Computed values

A neutral In vacancy (site 1 of 2) in InGaP2 in P3m1 (32-atom cell) was studied in HSE06+D3(BJ), where its calculated largest energy gap near the Fermi level equals 1.444 eV and its calculated gap between the highest occupied and lowest unoccupied levels equals 0.000 eV. Experiment gives undoped Ga0.5In0.5P (alloy, F-43m) a band gap of 1.85 eV (direct).
Within DFT-LDA, Janus PtSSe is found to have a ⟨vF⟩ of 4.204 10⁵ m/s.
Within r²SCAN, a neutral Pt vacancy in YPtCu4 in F-43m (24-atom cell) is found to have a D(E) averaged from about 0.4 eV below to about 0.4 eV above EF of 0.449 states/eV per atom.
A (001)-oriented film of HfNi₄As₂ (≈8-Å-thick layer with the outermost Ni substituted by Co, indices in the ordered crystal's lattice basis) was studied in r2SCAN+rVV10 (remark: doubtful), where its work function equals 4.5 eV.
Within WC, the hcp Ru(0001) surface in No. 194 (17.0 Å thick film) is found to have a work function of 5.3 eV. In experiments on it, the work function is 5.52 eV (single crystal, (0001) face, photoemission).
Co substituting for Ni in NiCuAl3 in P3m1 (16.7% Co) was studied in GGA-PBE (remark: doubtful: the k-mesh, or the interpolation on it, may be too coarse), where its D(E) averaged from about 0.4 eV below to about 0.4 eV above EF equals 0.214 states/eV per atom.
In2Ga2BAlAs6 in Cm was studied in GGA-PBEsol, where its energy relative to the composition-weighted average of In₂Ga₃AlAs₆ and In₂B₃AlAs₆ in their Cm forms equals 7.603 meV per atom.
Hf₂TiC₃ in No. 71 was studied in GGA-PBEsol, where its ΔEf equals -0.9 eV per atom.
A two-dimensional (2D) nanosheet of Sb₂Te₃ in No. 166 (2 monolayers) was studied in r2SCAN+D4, where its E_vac − E_VBM equals 4.7 eV.
Within GGA-PBE, KRb3Ni2O4 in Amm2 is found to have a mean atomic volume of 23 Å³/atom.
Within r2SCANh, wurtzite AgBr is found to have a calculated largest energy gap near the Fermi level of 2.284 eV and a calculated gap between the highest occupied and lowest unoccupied levels of 2.284 eV. Measurements on AgBr (Fm-3m) find a band gap of 2.7 eV (indirect).
Within PET-MAD-S 1.6 (machine-learned potential), the Rb₂Cs₂Se₃S₃(010) surface in No. 8 (8.0 Å thick film) is found to have a surface energy per unit area of 0.2 J/m².
Within MACE-MPA-0 (machine-learned potential), the zinc-blende AlAs(110) surface (8.1 Å thick film) is found to have a surface energy per unit area of 0.6 J/m².
The (111) surface of Ni in Fm-3m (6.0 Å film) was studied in GGA-PBEsol, where its D(E) averaged from about 0.2 eV below to about 0.2 eV above EF equals 1.858 states/eV per atom, its spin polarization P close to the Fermi level equals -82.45 % and its maximum atom-resolved spin moment equals 0.733 μB.
RuNiSi₂ in No. 4 was studied in MACE-MPA-0 (machine-learned potential), where its compression modulus equals 199 GPa.
Within PBE+D3(BJ), a two-dimensional (2D) nanosheet of Sb₂Se₃ in No. 62 (2 monolayers) is found to have a CBM effective mass of 0.19 m_0.